First-principles data

1. zinc indium tin oxide (ZnIn2SnO6) (Ibca, #73), carriers: electrons: hybrid DFT (HSE06) m_e* (HSE06, lightest direction) 0.24 m₀, HSE06 conduction-band effective mass in the heavy-mass direction 0.25 m₀, assured electron density-of-states effective mass (HSE06) 0.24 m₀, n-type Fermi surface complexity factor N_v*K* from HSE06 1, assured HSE06 conduction-band complexity factor 1, smallest vertical energy difference, up to 5 eV, between the electron band and the next band near the conduction band edge in HSE06 4.02 eV
2. intermetallic Dy2Fe14Al3 (R3m, #160): DFT (r2SCAN) mass density 7.35 g/cm3, formation energy with respect to competing phases 20 meV atom⁻¹, DOS at the Fermi level 0.57 per eV per atom
3. ScAl3N4 (Cm), interstitial B: DFT (r2SCAN) effective volume of one added boron atom 12.7 Å^3, Δμ_tot of the cell upon incorporation of a single B atom 1 Bohr magnetons
4. Ca2ZnP2 (Cmc21): r²SCAN+rVV10 shear elastic modulus 39 GPa, Young modulus 96 GPa